First-principles data

According to r2SCAN+U, FeO5ScTa [Cmc21] has a maximum magnetic moment on an individual atom of 3.41 μB and an energy of the lowest non-ferromagnetic order relative to the ferromagnetic state of -17 meV per magnetic atom.